Calculated properties

[scalar-relativistic CCSD(T)] pair of neutral P and Fe atoms in vacuum, lowest-lying state found, measured from the free-atom dissociation limit (remark: not checked against measurements): interaction energy at a separation of 0.5 Å = 785.2 eV, interaction energy at a separation of 0.6 Å = 455.6 eV, interaction energy at a separation of 0.7 Å = 272.6 eV, interaction energy at a separation of 0.8 Å = 158.8 eV, interaction energy at a separation of 0.9 Å = 93.25 eV, interaction energy at a separation of 1 Å = 56.30 eV